Formula  Space group  System  Theory  Remark  Result
triclinic CsSbTe2Se2  P-1, #2  temperature: 300  r²SCAN+rVV10  -  largest principal value of the r2SCAN BTE lattice thermal conductivity tensor at 300 K 0.60 W m-1 K-1; r2SCAN-BTE orientationally averaged lattice thermal conductivity at 300 K in the isotopically pure limit 0.47 W m-1 K-1; four-phonon scattering rate of heat-carrying phonons normalized to their total rate at 300 K (Boltzmann equation, r2SCAN functional) 14.1 %; Λ at κ_cum/κL = 0.5 (r2SCAN phonon BTE, 300 K) 7.3 nm; BTE-calculated LTC along the a axis at 300 K using r2SCAN 0.52 W m-1 K-1; b-axis lattice thermal conductivity at 300 K from the Boltzmann transport equation with r2SCAN 0.41 W m-1 K-1
cubic HgSrBaGe  F-43m, #216  temperature: 300  r²SCAN  -  largest principal value of the r2SCAN BTE lattice thermal conductivity tensor at 300 K 0.66 W m-1 K-1; r2SCAN-BTE orientationally averaged lattice thermal conductivity at 300 K in the isotopically pure limit 0.66 W m-1 K-1; four-phonon scattering rate of heat-carrying phonons normalized to their total rate at 300 K (Boltzmann equation, r2SCAN functional) 11.6 %; Λ at κ_cum/κL = 0.5 (r2SCAN phonon BTE, 300 K) 5.2 nm; BTE-calculated LTC along the a axis at 300 K using r2SCAN 0.66 W m-1 K-1; b-axis lattice thermal conductivity at 300 K from the Boltzmann transport equation with r2SCAN 0.66 W m-1 K-1
TlBiS4  Ibca  temperature: 300  r²SCAN+rVV10  -  largest principal value of the r2SCAN BTE lattice thermal conductivity tensor at 300 K 0.98 W m-1 K-1; r2SCAN-BTE orientationally averaged lattice thermal conductivity at 300 K in the isotopically pure limit 0.80 W m-1 K-1; four-phonon scattering rate of heat-carrying phonons normalized to their total rate at 300 K (Boltzmann equation, r2SCAN functional) 14.0 %; Λ at κ_cum/κL = 0.5 (r2SCAN phonon BTE, 300 K) 5.5 nm; BTE-calculated LTC along the a axis at 300 K using r2SCAN 0.88 W m-1 K-1; b-axis lattice thermal conductivity at 300 K from the Boltzmann transport equation with r2SCAN 0.98 W m-1 K-1
GaAlO3  R-3  temperature: 300  r²SCAN  -  largest principal value of the r2SCAN BTE lattice thermal conductivity tensor at 300 K 17.56 W m-1 K-1; r2SCAN-BTE orientationally averaged lattice thermal conductivity at 300 K in the isotopically pure limit 16.23 W m-1 K-1; four-phonon scattering rate of heat-carrying phonons normalized to their total rate at 300 K (Boltzmann equation, r2SCAN functional) 3.7 %; Λ at κ_cum/κL = 0.5 (r2SCAN phonon BTE, 300 K) 66.8 nm; BTE-calculated LTC along the a axis at 300 K using r2SCAN 15.38 W m-1 K-1; b-axis lattice thermal conductivity at 300 K from the Boltzmann transport equation with r2SCAN 15.38 W m-1 K-1
tetragonal SnCs2BrCl5  I4mm, #107  temperature: 300  r²SCAN  -  largest principal value of the r2SCAN BTE lattice thermal conductivity tensor at 300 K 0.44 W m-1 K-1; r2SCAN-BTE orientationally averaged lattice thermal conductivity at 300 K in the isotopically pure limit 0.43 W m-1 K-1; four-phonon scattering rate of heat-carrying phonons normalized to their total rate at 300 K (Boltzmann equation, r2SCAN functional) 25.1 %; Λ at κ_cum/κL = 0.5 (r2SCAN phonon BTE, 300 K) 7.8 nm; BTE-calculated LTC along the a axis at 300 K using r2SCAN 0.44 W m-1 K-1; b-axis lattice thermal conductivity at 300 K from the Boltzmann transport equation with r2SCAN 0.44 W m-1 K-1
cubic HgMg3Te4  P-43m, #215  temperature: 300  r²SCAN+rVV10  -  largest principal value of the r2SCAN BTE lattice thermal conductivity tensor at 300 K 2.23 W m-1 K-1; r2SCAN-BTE orientationally averaged lattice thermal conductivity at 300 K in the isotopically pure limit 2.28 W m-1 K-1; relative weight of four-phonon processes in the scattering of heat-conducting phonons at 300 K from r2SCAN with van der Waals interactions 27 %; Λ at κ_cum/κL = 0.5 (r2SCAN phonon BTE, 300 K) 20.5 nm; BTE-calculated LTC along the a axis at 300 K using r2SCAN 2.23 W m-1 K-1; b-axis lattice thermal conductivity at 300 K from the Boltzmann transport equation with r2SCAN 2.23 W m-1 K-1
rhombohedral GaCr4  R-3m, #166  temperature: 300  r²SCAN  without scattering by spins  largest principal value of the r2SCAN BTE lattice thermal conductivity tensor at 300 K 24.40 W m-1 K-1; r2SCAN-BTE orientationally averaged lattice thermal conductivity at 300 K in the isotopically pure limit 27.20 W m-1 K-1; BTE-calculated LTC along the a axis at 300 K using r2SCAN 24.40 W m-1 K-1; b-axis lattice thermal conductivity at 300 K from the Boltzmann transport equation with r2SCAN 24.40 W m-1 K-1; κph ∥ c (300 K, BTE, r2SCAN) 23.36 W m-1 K-1
monoclinic Bi4AlGaCs4  P21/m, #11  temperature: 300  r²SCAN  -  largest principal value of the r2SCAN BTE lattice thermal conductivity tensor at 300 K 0.41 W m-1 K-1; r2SCAN-BTE orientationally averaged lattice thermal conductivity at 300 K in the isotopically pure limit 0.32 W m-1 K-1; four-phonon scattering rate of heat-carrying phonons normalized to their total rate at 300 K (Boltzmann equation, r2SCAN functional) 12.9 %; Λ at κ_cum/κL = 0.5 (r2SCAN phonon BTE, 300 K) 19.7 nm; BTE-calculated LTC along the a axis at 300 K using r2SCAN 0.24 W m-1 K-1; b-axis lattice thermal conductivity at 300 K from the Boltzmann transport equation with r2SCAN 0.31 W m-1 K-1
Ta2SiTe4  P-1  temperature: 300  r²SCAN+rVV10  -  largest principal value of the r2SCAN BTE lattice thermal conductivity tensor at 300 K 19.32 W m-1 K-1; r2SCAN-BTE orientationally averaged lattice thermal conductivity at 300 K in the isotopically pure limit 13.47 W m-1 K-1; four-phonon scattering rate of heat-carrying phonons normalized to their total rate at 300 K (Boltzmann equation, r2SCAN functional) 2.5 %; Λ at κ_cum/κL = 0.5 (r2SCAN phonon BTE, 300 K) 99.2 nm; BTE-calculated LTC along the a axis at 300 K using r2SCAN 19.32 W m-1 K-1; b-axis lattice thermal conductivity at 300 K from the Boltzmann transport equation with r2SCAN 3.11 W m-1 K-1
Zn2SiO4 phase II  -  temperature: 300  r²SCAN  -  largest principal value of the r2SCAN BTE lattice thermal conductivity tensor at 300 K 11.00 W m-1 K-1; r2SCAN-BTE orientationally averaged lattice thermal conductivity at 300 K in the isotopically pure limit 10.73 W m-1 K-1; four-phonon scattering rate of heat-carrying phonons normalized to their total rate at 300 K (Boltzmann equation, r2SCAN functional) 6.5 %; Λ at κ_cum/κL = 0.5 (r2SCAN phonon BTE, 300 K) 80.8 nm; BTE-calculated LTC along the a axis at 300 K using r2SCAN 10.21 W m-1 K-1; b-axis lattice thermal conductivity at 300 K from the Boltzmann transport equation with r2SCAN 10.21 W m-1 K-1
monoclinic Sn2PbGeTe4  Cm, #8  -  r²SCAN+rVV10  -  largest principal value of the r2SCAN BTE lattice thermal conductivity tensor at 300 K 1.03 W m-1 K-1
FeSi-type OsSi  P213, #198  temperature: 300  r²SCAN  -  largest principal value of the r2SCAN BTE lattice thermal conductivity tensor at 300 K 17.08 W m-1 K-1; r2SCAN-BTE orientationally averaged lattice thermal conductivity at 300 K in the isotopically pure limit 17.36 W m-1 K-1; four-phonon scattering rate of heat-carrying phonons normalized to their total rate at 300 K (Boltzmann equation, r2SCAN functional) 5.0 %; Λ at κ_cum/κL = 0.5 (r2SCAN phonon BTE, 300 K) 50.5 nm; BTE-calculated LTC along the a axis at 300 K using r2SCAN 17.08 W m-1 K-1; b-axis lattice thermal conductivity at 300 K from the Boltzmann transport equation with r2SCAN 17.08 W m-1 K-1
tetragonal AlGaCu2Se4  I-4, #82  temperature: 300  r²SCAN  -  largest principal value of the r2SCAN BTE lattice thermal conductivity tensor at 300 K 7.06 W m-1 K-1; r2SCAN-BTE orientationally averaged lattice thermal conductivity at 300 K in the isotopically pure limit 7.03 W m-1 K-1; four-phonon scattering rate of heat-carrying phonons normalized to their total rate at 300 K (Boltzmann equation, r2SCAN functional) 14.4 %; Λ at κ_cum/κL = 0.5 (r2SCAN phonon BTE, 300 K) 245.8 nm; BTE-calculated LTC along the a axis at 300 K using r2SCAN 6.94 W m-1 K-1; b-axis lattice thermal conductivity at 300 K from the Boltzmann transport equation with r2SCAN 6.94 W m-1 K-1
SrBeI4  Pnna  -  r²SCAN+rVV10  -  largest principal value of the r2SCAN BTE lattice thermal conductivity tensor at 300 K 0.77 W m-1 K-1
monoclinic As2Te2Se  P21/c, #14  temperature: 300  r²SCAN+rVV10  -  largest principal value of the r2SCAN BTE lattice thermal conductivity tensor at 300 K 1.15 W m-1 K-1; r2SCAN-BTE orientationally averaged lattice thermal conductivity at 300 K in the isotopically pure limit 0.84 W m-1 K-1; four-phonon scattering rate of heat-carrying phonons normalized to their total rate at 300 K (Boltzmann equation, r2SCAN functional) 9.2 %; Λ at κ_cum/κL = 0.5 (r2SCAN phonon BTE, 300 K) 20.7 nm; BTE-calculated LTC along the a axis at 300 K using r2SCAN 0.58 W m-1 K-1; b-axis lattice thermal conductivity at 300 K from the Boltzmann transport equation with r2SCAN 0.83 W m-1 K-1
orthorhombic ZnCdSb2  Pca21, #29  temperature: 300  r²SCAN+rVV10  -  largest principal value of the r2SCAN BTE lattice thermal conductivity tensor at 300 K 1.66 W m-1 K-1; r2SCAN-BTE orientationally averaged lattice thermal conductivity at 300 K in the isotopically pure limit 1.52 W m-1 K-1; four-phonon scattering rate of heat-carrying phonons normalized to their total rate at 300 K (Boltzmann equation, r2SCAN functional) 11.7 %; Λ at κ_cum/κL = 0.5 (r2SCAN phonon BTE, 300 K) 88.2 nm; BTE-calculated LTC along the a axis at 300 K using r2SCAN 1.66 W m-1 K-1; b-axis lattice thermal conductivity at 300 K from the Boltzmann transport equation with r2SCAN 1.46 W m-1 K-1